Simulation summary

B4N3As (P-6m2, #187), with the lattice vectors of B4N3P
functional: PBE+D3(BJ)
calculated smallest direct gap: 0.512 eV

carbon (Fd-3m, #227)
functional: PBEsol
bulk modulus: 451 GPa
experimental value: bulk modulus = 443 GPa (diamond, polycrystal, CVD diamond)

TiHfCN (P4/mmm, #123), -1% isotropic strain within the (001) plane
functional: PBE
strain normal to the (001) plane: 0.388 %

SiGe (P3m1, #156), under an applied pressure of 1 GPa
functional: Tersoff (force field)
lowest optical phonon at the zone centre (negative if imaginary): 86.08 cm⁻¹

L12 Pd3Pt (Pm-3m, #221)
functional: PET-OMAD-S (machine-learned potential)
volume: 15 Å³/atom

TiPN3 (Amm2, #38)
functional: GW (G0W0@PBEsol)
calculated smallest direct gap: 1.775 eV

SiC (P-6m2)
functional: GFN1-xTB (tight binding)
elastic constant C44: 94.70 GPa
Poisson's ratio (Hill average): 0.245
longitudinal speed of sound in a polycrystal: 11.23 km/s
transverse speed of sound in a polycrystal: 6.524 km/s
elastic Debye temperature: 950.3 K
experimental value: SiC (P63mc): transverse speed of sound = 7.64 km/s (ceramic, pressureless sintered Enhanced Hexoloy, residual porosity, density 3.156 g/cm3, ultrasonic); SiC (phase not stated): Poisson's ratio = 0.19 (298 K), longitudinal speed of sound = 12000 m/s (ceramic, sintered), Debye temperature = 1150 K (300 K)

SbTaO4 (Cmmm, #65)
functional: PBEsol
remark: without LO-TO splitting
top optical phonon: 719 cm-1

L10 MnGa (P4/mmm)
functional: LAK
net moment: 1.4 μB/atom

Na2AgBi3S6 (sodium silver bismuth sulfide) (C2/m, #12), +1% isotropic strain within the (001) plane
functional: HSE06
remark: doubtful: the step to a band edge, which was taken from another method's bands, may not hold here
calculated band gap: 1.6 eV

Pb6SSe2Te3 (C2)
functional: LDA
remark: doubtful: it includes the strain energy of another functional's geometry
energy of formation: -0.4 eV/atom

Nb2CN (P-3m1), P-3m1 order with 8% unlike pairs
functional: r2SCAN
density of states within about 0.4 eV of the Fermi level: 0.369 states/eV per atom